Computed values

monoclinic PbIn₂Br₂Cl₂ in C2/m was studied in r²SCAN+rVV10, where its exfoliation energy equals 15.8 meV/Å², its exfoliation energy equals 81 meV/atom and its exfoliation energy without relaxing the layer equals 19.2 meV/Å².

Nb_Zr in cubic Ba₂ZrTiO₆ in Fm3̄m was studied in r²SCAN with HSE06 band edges, where its unpaired electrons (charge +1) equals 0.00 and its unpaired electrons (charge 0) equals 1.

The (001) facet of monoclinic chromium difluoride dioxide (CrO₂F₂) in P2₁/c (top layer F, then O, from the bulk band edges) was studied in r²SCAN+rVV10, where its electron affinity equals 6.4 eV.

Within r2SCAN meta-GGA, the (011) facet of orthorhombic distrontium silicate (Sr₂SiO₄) in Fddd (top layer Sr, then O) is found to have an outer atoms move out from slab middle (Sr) of -0.29 Å.

Within HSE06 hybrid DFT, the (112) facet of α-cesium hydrogen fluoride (top layer F, then Cs₂H₂F₂, from the bulk band edges) is found to have an ionization potential of 8.5 eV.

Within r2SCAN meta-GGA, the (101̄0) facet of hexagonal YNi₆Si₄ in P6̄m2 (top layer half a layer of Y, then 2 Ni and, on the other side, top layer half a layer of Y, then Ni) is found to have a mean surface energy of 2.11 J/m² and a mean tensile surface stress averaged over directions of 1.3 N/m.

Within r²SCAN with HSE06 band edges, Mg_Ga in tetragonal Ag₂GaBS₄ in I4̄ (in the growth that favours it most) is found to have a formation energy with Fermi level at valence band top (charge 0) of 1.14 eV and a formation energy with Fermi level at valence band top (charge -1) of 1.28 eV.

Se_Zn in defect chalcopyrite zinc aluminum selenide was studied in DD-RSH-CAM (remark: further charges may be stable), where its transition level above valence band (+2/+1) equals 0.46 eV, its transition level below conduction band (+2/+1) equals 3.45 eV, its transition level above valence band (+1/0) equals 1.01 eV, its transition level below conduction band (+1/0) equals 2.90 eV, its transition level above valence band (0/-2) equals 2.37 eV and its transition level below conduction band (0/-2) equals 1.54 eV.

Mn_Si in monoclinic silicon(IV) selenide (SiSe₂) in P2₁/c (site 4e at 0.12 0.06 0.12) was studied in r²SCAN+rVV10 with HSE06 band edges, where its emission width at 300 K (electron capture at charge 0) equals 0.36 eV.

Si_Ga in monoclinic Ga₇BN₈ in Cm (site 2a at 0.52 0 0.0, in the growth that favours it most) was studied in r²SCAN with HSE06 band edges, where its formation energy with Fermi level in mid gap equals -0.72 eV.

The (010) facet of monoclinic BiTe₂ in C2/m (top layer BiTe₂, then BiTe₂, from the bulk band edges) was studied in HSE06 hybrid DFT, where its electron affinity equals 4.3 eV.

Hᵢ in α-molybdic anhydride was studied in HSE06 hybrid DFT (remark: further charges may be stable), where its zero phonon line (hole capture at charge 0) equals 2.48 eV, its relaxation energy (hole capture at charge 0) equals 0.58 eV, its mean phonon energy (hole capture at charge 0) equals 86 meV, its lower bound on the Huang Rhys factor (hole capture at charge 0) equals 6.8, its classical barrier to nonradiative capture (hole capture at charge 0) equals 1.54 eV and its emission peak if radiative (hole capture at charge 0) equals 1.90 eV.

A vanadium-on-Lu antisite in scheelite-type lutetium vanadate in I4₁/a was studied in r²SCAN with HSE06 band edges (remark: further charges may be stable), where its zero phonon line (electron capture at charge +1) equals 2.15 eV, its relaxation energy (electron capture at charge +1) equals 0.69 eV, its mean phonon energy (electron capture at charge +1) equals 66 meV, its lower bound on the Huang Rhys factor (electron capture at charge +1) equals 10.5, its classical barrier to nonradiative capture (electron capture at charge +1) equals 0.78 eV and its emission peak if radiative (electron capture at charge +1) equals 1.46 eV.

The (001) facet of tetragonal RbAuO in I4/mmm (top layer RbAuO, then RbAuO, from the bulk band edges) was studied in HSE06 hybrid DFT, where its electron affinity equals 1.9 eV.

The (101) facet of tetragonal Ag₂InGaSe₄ in I4̄ (top layer Ag, then Se and Ag, from the bulk band edges) was studied in HSE06 hybrid DFT, where its electron affinity equals 4.6 eV.

Within r²SCAN+U+rVV10, the (010) facet of monoclinic C₄H₆Mn₂O₆ in P2₁/c (top layer O (out of H₂O), then 2 H (out of H₂O), O, C, Mn, C, HO, HO, C, Mn, C, O, H₂O, H₂O and O, from the bulk band edges) is found to have an electron affinity of 1.4 eV.